Computed values

With BEEF-vdW, we obtain for a Cu(Co) center (next to 8 Co and 4 Nb) in tetragonal TaNbCo5Ni intermetallic (space group P4/mmm, tetragonal) (sublattice concentration 1/20) a density of states within about 0.4 eV of the Fermi level of 0.767 states/eV per atom, a spin polarisation near the Fermi level of -37.05 %, a net spin moment of the cell of 7.876 μB and a largest spin moment on one atom of 0.545 μB.
With DFT-HSE06, we obtain for a thin (11-20)-oriented layer of NbPtCu intermetallic (approx. thickness 9 Å, Ni instead of the outermost Cu) a calculated band gap of 0.00 eV.
With HSE12, we obtain for the (010) surface of Sc3MoN4 (space group P2/c) (12.4 Å film) (remark: doubtful: it includes the strain energy of another functional's geometry) a surface energy of 2.55 J/m2.
With DFT-r2SCAN, we obtain for the (11-20) surface plane of rhombohedral AuCu2Sn3 intermetallic (space group R-3, rhombohedral) (slab thickness = 7.3 Å) a work function of 4.34 eV.